DFT results

- La2TeBr2 (space group R-3m): r²SCAN+rVV10, for the best-conducting or the mean polarisation (remark: above a zero of ε1 at 1.58 eV that is too damped to count) energy of the lowest plasmon for the best-conducting or the mean polarisation 2.51 eV
- SrPd2Al2 (space group P4/nmm): r²SCAN, for the best-conducting or the mean polarisation (remark: above a zero of ε1 at 4.73 eV that is too damped to count) energy of the lowest plasmon for the best-conducting or the mean polarisation 11.81 eV